Simulation summary

With r2SCAN+rVV10, we obtain for the cadmium zinc telluride CdZnTe₂ in Cm an energy separation between the two highest valence bands of 0.01 eV.
With r2SCAN+rVV10, we obtain for the zirconium molybdenum oxide ZrMo₂O₈ in P-3m1 an energy separation between the two highest valence bands of 0.00 eV.
Calculations on BaCa3Te4 in P63/mmc with r2SCAN+rVV10 yield an energy separation between the two highest valence bands of 0.11 eV.
With r²SCAN, we obtain for ScGa3N4 in Cm an energy separation between the two highest valence bands of 0.00 eV.
With r2SCAN+rVV10, we obtain for rock-salt BaS an energy separation between the two highest valence bands of 0.00 eV.
Calculations on the cesium potassium lead oxide CsKPbO₃ in Cmcm with r²SCAN yield an energy separation between the two highest valence bands of 0.01 eV.
With r²SCAN, we obtain for the barium palladium fluoride BaPdF₆ in R-3m an energy separation between the two highest valence bands of 0.05 eV.
With r2SCAN+rVV10, we obtain for C₇H₁₂O₂ in P2₁ an energy separation between the two highest valence bands of 0.02 eV.